{"formula": "cubic zirconium oxide", "xc": "rVV10+U", "K_0 [GPa]": 235, "lab value": "ZrO2 (cubic, Fm-3m): bulk modulus = 239 GPa (film, nanostructure, nanocrystalline, 5-10 nm grains, stabilizer-free, derived from indentation, nanoindentation)"}
{"formula": "ordered InAs0.5P0.5", "sg": "P4/mmm", "case": "applied [001]–[110] shear of +2.25%", "xc": "rVV10", "DOS within ~0.2 eV of E_F [states/eV per atom]": 0.623, "⟨v_F⟩ [10⁵ m/s]": 6.371}